Within r²SCAN, SrAg2S2 (I4_1/amd) (+1.5% strain applied along the [100] axis) is found to have a mean electron effective mass of 0.28 m_e.
Within r²SCAN, Sr2GeO4 (Fddd) is found to have a mean electron effective mass of 0.40 m_e.
Within PBEsol, β-silicon nitride (P6_3/m) is found to have a mean electron effective mass of 0.49 m_e. In the lab, Si3N4 (amorphous) shows an electron mass of 0.5 m_e (film, approximate value).
Within HSE06, CsCdIrCl6 (P312) (remark: doubtful) is found to have a mean electron effective mass of 3.17 m_e.
C8H8Br4 (P2_1/c) ((001)-plane biaxial strain: +0.75%) was studied in r2SCAN+D3(BJ) (remark: doubtful), where its mean electron effective mass equals 2.43 m_e.
KAlTe2 (P4_2/m) ((001)-plane biaxial strain: +1.5%) was studied in r²SCAN, where its mean electron effective mass equals 0.74 m_e.
ZnAl4As4S (R3m) (-3.6% (0001) biaxial strain, out-of-plane dimension fixed) was studied in LDA, where its mean electron effective mass equals 0.32 m_e.
Within r²SCAN, NaInHfF6 (P312) is found to have a mean electron effective mass of 0.73 m_e.
Zn3ScInSe6 (R3) was studied in vdW-DF2, where its mean electron effective mass equals 0.20 m_e.
Within r²SCAN, orthorhombic barium disilicide ((100)-plane biaxial strain: +2.4%) is found to have a mean electron effective mass of 0.45 m_e.
dibarium trisilicate (Ba2Si3O8) (P2_1) ((001)-plane biaxial strain: +1.5%) was studied in TASK, where its mean electron effective mass equals 0.51 m_e.
Within LDA, carbon dioxide (CO2) (Pa-3) (+1.5% strain applied along the [110] axis) is found to have a mean electron effective mass of 1.61 m_e.
Within r²SCAN, Cs2AuH5 (I4mm) ((001)-plane biaxial strain: -3%) is found to have a mean electron effective mass of 0.70 m_e.
Within r²SCAN, CN (Pnnm) (pressure: 16 GPa) (remark: doubtful: the k-points may have missed a band edge, or a crossing of bands) is found to have a mean electron effective mass of 0.95 m_e.
MgCd2Zn3S6 (P3m1) was studied in GLLB-SC, where its mean electron effective mass equals 0.20 m_e.
Na2TaNbO6 (Imm2) was studied in HSE06, where its mean electron effective mass equals 0.46 m_e.
C6F4BrNO (P2_1) was studied in rVV10 (remark: doubtful: two programs disagree under rVV10), where its mean electron effective mass equals 2.96 m_e.
TiSiO4 (I41/a) (+4.5% uniaxial strain along [110], other dimensions held) was studied in revTPSS (remark: doubtful), where its mean electron effective mass equals 3.69 m_e.
CdSc2O4 (P-42m) was studied in optB88-vdW, where its mean electron effective mass equals 0.48 m_e.
Within PBEsol, Ca2BiNbO6 (C2/m) is found to have a mean electron effective mass of 0.47 m_e.
Within PBEsol, RbBaP (F-43m) is found to have a mean electron effective mass of 0.25 m_e.
CsRbWO4 (I-4) (on the lattice of CsRbOsO4) was studied in PBEsol, where its mean electron effective mass equals 0.65 m_e.
2H-tungsten diselenide (P6_3/mmc) was studied in LDA, where its mean electron effective mass equals 0.49 m_e.
Cs2InCrCl6 (Fm-3m) was studied in LDA (remark: not the ground state), where its mean electron effective mass equals 0.45 m_e.